formula	case	functional	remark	result
gaseous FeF2(CO)4⁺	sextet, cation of: tetracarbonyldifluoroiron	r2SCAN-D4//ωB97X-D3(BJ)	a ground state's spin is unsure	spin-state splitting E_doublet − E_sextet (electronic energies) -0.43 eV
gaseous Mo(iPrCp)H⁻	sextet, anion of: hydrido(isopropylcyclopentadienyl)molybdenum	B2GP-PLYP-D3(BJ)//ωB97X-D3(BJ)	a ground state's spin is unsure	spin-state splitting E_doublet − E_sextet (electronic energies) -0.04 eV; ΔE_elec (quartet − sextet) 0.21 eV
gaseous Mo(CO)2⁺	sextet, cation of: dicarbonylmolybdenum	PBE0-D3(BJ)//ωB97X-D3(BJ)	the doublet is spin-contaminated, so the true gap may differ much	spin-state splitting E_doublet − E_sextet (electronic energies) 0.53 eV
gaseous MoMe(CO)	name: carbonyl(methyl)molybdenum	ωB97M-V//ωB97X-D3(BJ)	the doublet is spin-contaminated, so the true gap may differ much	spin-state splitting E_doublet − E_sextet (electronic energies) 0.63 eV